## COOH* → CO2* + H* on Ru(10-11)
rev-vdW-DF2 results
oxygen-hydrogen distance in the activated complex (bond being broken): 1.40 Å
modulus of the imaginary harmonic frequency of the transition structure on a rigid slab: 1248 1/cm
net Bader charge on the adsorbate in the activated complex: -0.69 e
ΔZPE‡ (forward): -0.20 eV

## Mo(OH)Cl3* → MoOCl3* + H* on Mo(110)
rev-vdW-DF2 results
oxygen-hydrogen distance in the activated complex (bond being broken): 1.21 Å
modulus of the imaginary harmonic frequency of the transition structure on a rigid slab: 1262 1/cm
net Bader charge on the adsorbate in the activated complex: -1.86 e
ΔZPE‡ (forward): -0.18 eV

## CH3CH2OH* → CH3CH2O* + H* on Ir(111)
rev-vdW-DF2 results
oxygen-hydrogen distance in the activated complex (bond being broken): 1.45 Å
modulus of the imaginary harmonic frequency of the transition structure on a rigid slab: 942 1/cm
net Bader charge on the adsorbate in the activated complex: -0.15 e
ΔZPE‡ (forward): -0.20 eV

## CH3C(CH)OH* dissociation to CH3C(CH)O* + H* on the NiSi(111) surface exposing both Ni and Si
rev-vdW-DF2 results
oxygen-hydrogen distance in the activated complex (bond being broken): 1.28 Å
modulus of the imaginary harmonic frequency of the transition structure on a rigid slab: 1222 1/cm
net Bader charge on the adsorbate in the activated complex: -1.96 e
ΔZPE‡ (forward): -0.18 eV

## CHOH* → HCO* + H* on W(110)
rev-vdW-DF2 results
oxygen-hydrogen distance in the activated complex (bond being broken): 1.30 Å
modulus of the imaginary harmonic frequency of the transition structure on a rigid slab: 1431 1/cm
net Bader charge on the adsorbate in the activated complex: -0.98 e
ΔZPE‡ (forward): -0.17 eV

## HCOOH* + I* → HCOO* + HI* on Cu(111)
rev-vdW-DF2 results
oxygen-hydrogen distance in the activated complex (bond being broken): 2.55 Å
forming H-I bond distance at the TS: 1.65 Å
modulus of the imaginary harmonic frequency of the transition structure on a rigid slab: 28 1/cm
net Bader charge on the adsorbate in the activated complex: -0.56 e
ΔZPE‡ (forward): -0.13 eV